Simulation summary

Formula & Space group & Case & Functional & Remark & Result \\
\hline
ordered Hf$_{0.5}$Zr$_{0.5}$O$_{2}$ & Pc, no. 7 & substitutional strontium impurity at the hafnium site paired with a substitutional yttrium impurity at the zirconium site, polar orthorhombic phase, Hf and Zr in alternate (001) planes, charge -1, atom: Y with 8 O at 2.11 to 3.06 Å, part of the defect & HSE06 ΔSCF on r2SCAN geometries & such values missed their lab check, which had only other elements & Y 3d core-level binding energy shift relative to substitutional Y on the Hf site in charge state -1 0.17 eV \\
bixbyite yttrium oxide & - & substitutional bismuth impurity at the yttrium site, charge 0, on the Y site with 6 O at 2.28 Å, atom: Y with 6 O at 2.28 to 2.29 Å, 5.3 Å from the defect & r2SCAN ΔSCF & such values missed their lab check, which had only other elements & Y 3d core-level shift relative to the same site in the perfect crystal -0.03 eV; Y 3d XPS chemical shift vs. the mean of all yttrium sites in the defect-free crystal 0.05 eV; Y 3d initial-state CLS vs. the equivalent site in defect-free bulk -0.03 eV; final-state relaxation contribution to the Y 3d BE shift from the perfect-lattice value at the same site 0.00 eV \\